The neutral Ta vacancy in TaMoN2 (P63/mmc) (pure-element reservoirs, 32-atom supercell) was studied in PET-OMat-S (machine-learned potential), where its defect formation enthalpy ΔHf equals 2.9 eV.
The neutral Pb vacancy in PbGe (F-43m) (Pb-rich environment, 32 atoms per supercell) was studied in DFT-PBE (remark: doubtful), where its defect formation enthalpy ΔHf equals 0.8 eV.
The neutral Na vacancy (11-fold site) in Na3CuO2 (Ibam) (pure-element reservoirs, 24-atom supercell) was studied in DFT-PBEsol, where its defect formation enthalpy ΔHf equals 1.4 eV.
Within DFT (LDA), a neutral Te vacancy (next to 1 Cd and 3 Hg) in CdHgTe2 (P3m1) (36-atom cell, from the pure elements) (remark: doubtful: it includes the strain energy of another functional's geometry) is found to have a defect formation enthalpy ΔHf of 2.7 eV.
A neutral Cl vacancy (site 1 of 2) in Ru2Cl3Br3 (Amm2) (32-atom cell, from the pure elements) was studied in MACE-MPA-0 (machine-learned potential) (remark: doubtful: it includes the strain energy of another functional's geometry), where its defect formation enthalpy ΔHf equals 2.3 eV.
A neutral Al vacancy in cubic Cs3AlF6 (Fm-3m) (40-atom cell, from the pure elements) was studied in DFT-PBE (remark: doubtful: it includes the strain energy of another functional's geometry), where its defect formation enthalpy ΔHf equals 15.7 eV.
Within PBE+D3(BJ), a neutral Bi antisite on the Te site (site 2 of 9) in BiSbTe3 (Cm) (pure-element reservoirs, 40-atom supercell) is found to have a defect formation enthalpy ΔHf of 1.0 eV.
Within PET-OMat-S (machine-learned potential), neutral interstitial Hf in ordered Hf0.5Zr0.5C (R-3m) (pure-element reservoirs, 28-atom supercell) is found to have a defect formation enthalpy ΔHf of 9.7 eV.
Neutral interstitial Te in MnTe (P-3m1) (Mn-rich environment, 36 atoms per supercell) was studied in DFT-r2SCAN (remark: doubtful: it includes the strain energy of another functional's geometry), where its defect formation enthalpy ΔHf equals 7.1 eV.
Within PET-OMat-S (machine-learned potential), a neutral Pt vacancy in PtZn2 (Fm-3m) (24-atom cell, Zn-rich) is found to have a defect formation enthalpy ΔHf of 0.6 eV.
Within DFT (LDA), a neutral S vacancy in a sheet of ZrS2 (under -0.75% of biaxial strain in its plane, 36-atom cell, S-rich) (remark: doubtful: it includes the strain energy of another functional's geometry) is found to have a defect formation enthalpy ΔHf of 3.0 eV.
Within PBE+D3(BJ), the neutral Al vacancy in AlCu (R-3m) (Al-rich environment, 32 atoms per supercell) (remark: doubtful: it includes the strain energy of another functional's geometry) is found to have a defect formation enthalpy ΔHf of 1.6 eV.
Within PET-OMat-S+D3(BJ) (machine-learned potential), the neutral B vacancy in cubic BAs (F-43m) (As-rich environment, 54 atoms per supercell) is found to have a defect formation enthalpy ΔHf of 2.0 eV.
Within MACE-MPA-0 (machine-learned potential), a neutral O vacancy (next to 1 Cd and 3 Zn) in CdZn2O3 (P63mc) (36-atom cell, from the pure elements) is found to have a defect formation enthalpy ΔHf of 3.8 eV.
Neutral interstitial O in YScSi2O7 (C2) (pure-element reservoirs, 33-atom supercell) was studied in DFT-PBE, where its defect formation enthalpy ΔHf equals 1.7 eV.
A neutral S antisite on the Ni site (4-fold site) in Ni3S4 (I41/amd) (S-rich environment, 28 atoms per supercell) was studied in DFT-r2SCAN (remark: doubtful: it includes the strain energy of another functional's geometry), where its defect formation enthalpy ΔHf equals 2.2 eV.
Within r2SCAN+SOC, the neutral Lu vacancy in Lu2AlGaB8 (Amm2) (pure-element reservoirs, 24-atom supercell) (remark: doubtful: it includes the strain energy of another functional's geometry) is found to have a defect formation enthalpy ΔHf of 4.0 eV.
A neutral In-on-P antisite (next to 3 Al and 1 In) in In3AlP2Sb2 (R3m) (32-atom cell, from the pure elements) was studied in PET-OMat-S+D3(BJ) (machine-learned potential), where its defect formation enthalpy ΔHf equals 1.7 eV.
A neutral In antisite on the Ga site in ordered In0.75Ga0.25Se (P3m1) (pure-element reservoirs, 32-atom supercell) was studied in MACE-MPA-0+D3(BJ) (machine-learned potential), where its defect formation enthalpy ΔHf equals 0.1 eV.
Within rSCAN, the neutral Mg vacancy in cubic Laves phase MgZn2 (Mg-rich environment, 24 atoms per supercell) (remark: doubtful: it includes the strain energy of another functional's geometry) is found to have a defect formation enthalpy ΔHf of 1.1 eV.
The neutral As vacancy (next to 1 Ga and 3 In) in CuPt-type In0.5Ga0.5As (pure-element reservoirs, 28-atom supercell) was studied in DFT-PBEsol, where its defect formation enthalpy ΔHf equals 1.9 eV.
Within DFT-PBEsol, the neutral Sc vacancy (site 1 of 3) in YSc3InN5 (Cm) (pure-element reservoirs, 30-atom supercell) is found to have a defect formation enthalpy ΔHf of 9.4 eV.
The neutral Mg vacancy in Au3Mg2 (P-3m1) (Mg-rich environment, 30 atoms per supercell) was studied in DFT-PBEsol, where its defect formation enthalpy ΔHf equals 2.0 eV.
The neutral W vacancy in a sheet of WS2 (W-rich environment, 36 atoms per supercell) was studied in SevenNet-l3i5 (machine-learned potential), where its defect formation enthalpy ΔHf equals 4.1 eV.